In1 Nb1 Ni2 (space group P4/mmm) was studied in hybrid DFT (HSE06), where its near-Fermi-level density of states (DOS, window half-width ≈ 0.2 eV) equals 0.376 states/eV per atom and its average v_F equals 5.641 10⁵ m/s. Within vdW-DF2, MnP-type PtGe (space group Pnma) is found to have a near-Fermi-level density of states (DOS, window half-width ≈ 0.2 eV) of 0.361 states/eV per atom.